Calculated properties

Within PET-OMat-S (machine-learned potential), neutral nitrogen at an interstitial site in CsCl-type CaPd [Pm-3m] (Ca-rich environment, 32 atoms per supercell) is found to have a formation energy of 0.0 eV.

the MgAgP (110) surface [F-43m] (t_film = 4.3 Å) was studied in HSE12s, where its calculated smallest direct gap equals 1.124 eV.